First-principles data

At the r²SCAN+rVV10//rev-vdW-DF2 level, the reaction CH3OH* → CH2OH* + H* on Mo(110) precovered with 2.3 (Cp) per nm² (1.75 nm² cell) (remark: the same calculation in rev-vdW-DF2 missed its lab check on clean surfaces' barriers; any barrier to entering the layer is left out) shows a transition-state energy referenced to the vapor-phase reactant of -0.08 eV.
According to HSE06 on r²SCAN+rVV10 geometries, strontium-doped ZrO₂, monoclinic P21/c polymorph, 6.25% cation-site substitution, 3.12% of O sites vacant as compensation (stress-free, one quasi-random Zr30Sr2O62 cell) (remark: not checked against measurements) has a relative energy (polar Pca2_1 phase = 0) of -29.1 meV per formula unit.
According to r²SCAN, the H interstitial in 4H-SiC (4H polytype, charge +1, Cs symmetry, local vibrational mode: the highest of 3, mainly a stretch of C-H) has a fraction of the mode's kinetic energy localized on the defect's H atom of 0.92, a fraction of the mode's kinetic energy on a C atom 1.11 Å from the defect's H atom of 0.08 and an angle between the c axis and the displacement of the defect H atom of 85 °.
At the ωB97M-V//ωB97X-D3(BJ) level, the homogeneous gas reaction in which MoF₆ and Al(CH₃)₃ swap ligands to yield Mo(CH₃)F₅ and Al(CH₃)₂F (remark: not checked against measurements) shows a ΔH‡(298 K) relative to separated reactants on the singlet surface of 7.4 kJ/mol.
At the detailed balance with unit sticking on rev-vdW-DF2 level, Al/Co-terminated CoAl(110) with adsorbed Al(CH₃)₂F (remark: this method missed its lab check on binding energies; some starts fell apart, so it may be short-lived) shows a log10 of the desorption rate constant in s⁻¹ at 200 °C of 4.7, a log10 of the desorption rate constant in s⁻¹ at 300 °C of 6.9 and a log10 of the desorption rate constant in s⁻¹ at 400 °C of 8.4.
According to transition-state theory on HSE06-D3(BJ)//r²SCAN+rVV10, tricarbonyl(trimethylenemethane)ruthenium adsorbed on a full inhibitor layer of 2,2,6,6-tetramethyl-3,5-heptanedione (enol) (bound by Hthd + OH* → C11H19O2* + H2O; 1.4 per nm²), less one molecule per cell, on amorphous SiO₂ with 4.1×10¹⁴ OH/cm² (1.45 nm² cell) (remark: not checked against measurements; one patch of a glass that a learned potential made; the slab has a lower form; with estimated vibrations) has a molecular desorption activation energy from the local Arrhenius slope at 250 °C of 0.73 eV, a log10 k_des (k_des in s⁻¹) for desorption of the intact molecule at 150 °C of 8.8, a log10 k_des (k_des in s⁻¹) for desorption of the intact molecule at 250 °C of 10.5 and a log10 k_des (k_des in s⁻¹) for desorption of the intact molecule at 350 °C of 11.6.
According to PBE0-D3(BJ)//ωB97X-D3(BJ), TaF₄(C₂H₄)⁻ formation by electron attachment to gas-phase TaF₅(C₂H₄) with loss of a neutral fluorine atom (remark: not checked against measurements) has a thermochemical onset at 0 K of 2.87 eV.
At the DD-PBE0 level, interstitial H in amorphous In-Ga-Zn oxide (In:Ga:Zn = 2:1:2) (28 sampled sites that can trap electrons, Fermi level at the conduction band minimum) (remark: a learned potential made the glass) shows a percentage of sites favoring the +1 charge state energetically of 96 % and a percentage of sites favoring the -1 charge state energetically of 4 %.
At the LAK on r²SCAN geometries level, an In atom (neighbours O at 2.07, 2.10, 2.30, 2.34 and 2.61 Å; nearest metal Ga at 3.04 Å; 2.12 Å from the defect) with the most spin in its sphere at an O vacancy holding two H (charge +1; as H2; the missing O was bonded to 2 In and 1 Ga; nearest metals In at 2.1 Å, Ga at 2.3 Å, In at 3.0 Å, Ga at 3.7 Å and Ga at 3.8 Å) in InGaZnO₄ in the amorphous state (remark: not checked against measurements; a learned potential made the glass; it may ionize in a larger cell; the isotropic part lacks core polarization; this form is never the stable one in HSE06) shows an A_iso(¹¹⁵In) of 6405 MHz, a principal ¹¹⁵In hyperfine coupling constant of least magnitude of 6316 MHz, an A_mid(¹¹⁵In) (hyperfine principal value of intermediate magnitude) of 6320 MHz and a largest-magnitude eigenvalue of the In-115 hyperfine matrix of 6578 MHz.
According to r²SCAN+rVV10 with HSE06 band edges, a H substitutional on Sb in zinc-blende GaSb (remark: a further charge may be stable) has a lowest charge state that is stable of -2 e.
According to scalar-relativistic r²SCAN, the isolated neutral Xe–Pb diatomic system (lowest electronic state found, spin-unrestricted) has an excess of α over β electrons at an interatomic distance of 0.4 Å of 2, an excess of α over β electrons at an interatomic distance of 0.45 Å of 2, an excess of α over β electrons at an interatomic distance of 0.5 Å of 2, an excess of α over β electrons at an interatomic distance of 0.7 Å of 4, an excess of α over β electrons at an interatomic distance of 0.8 Å of 4 and an excess of α over β electrons at an interatomic distance of 0.9 Å of 2.
According to r²SCAN-D4//ωB97X-D3(BJ), the reactant complex of the gas-phase reaction Al(CH3CH(CH3)O)(CH3)2 + cyclo[OSiH2OSiH2OSiH2OSiH2] → Al(OSiH2OSiH2OSiH2OSiH2CH3)(CH3CH(CH3)O)(CH3) (singlet; second reactant: a molecular model of a siloxane ring of four Si; surface modeled: silica) (remark: not checked against measurements) has a relative enthalpy at 298 K (vs. separated reactants) of -95.4 kJ/mol.
According to CCSD(T)//ωB97X-D3(BJ), the gas-phase ion-pair formation e⁻ + SnCp(OH) → Sn(OH)⁺ + Cp⁻ + e⁻ (remark: not checked against measurements) has a thermochemical onset at 0 K of 7.65 eV.
According to HSE06 on r²SCAN geometries, an O atom (bonded to 1 In, 1 Ga and 1 Zn; 3.26 Å from the defect) at interstitial H (charge +1; as a hydroxyl; nearest metals Ga at 2.4 Å, Zn at 2.5 Å, Ga at 3.1 Å, In at 3.2 Å and Zn at 3.7 Å) in amorphous mixed oxide of indium, gallium and zinc in the atomic proportions 3:2:1 (remark: such values missed their lab check; a learned potential made the glass) has an electric quadrupole coupling constant C_Q of the O-17 nucleus of 5.44 MHz.
At the rev-vdW-DF2 level, CH₃C(CH₃)O(ads) → CH₃CCH₃(ads) + O(ads) on TiN(100) with mixed N/Ti termination (remark: not checked against measurements) shows a reaction energy with each species adsorbed separately of 0.43 eV.
At the LAK on r²SCAN geometries level, an O atom (bonded to 2 In, 1 Ga and 1 Zn; to 1 In, 1 Ga and 1 Zn without the defect; 2.74 Å from the defect) at an O vacancy (charge 0; the missing O was bonded to 2 In, 1 Ga and 1 Zn; nearest metals In at 1.4 Å, Ga at 1.7 Å, Zn at 2.5 Å, In at 2.5 Å and In at 3.7 Å) in amorphous mixed oxide of indium, gallium and zinc in the atomic proportions 3:1:1 (remark: such values missed their lab check; a learned potential made the glass; the sign means little, as η is near 1) shows an electric quadrupole coupling constant C_Q of the O-17 nucleus of 3.70 MHz.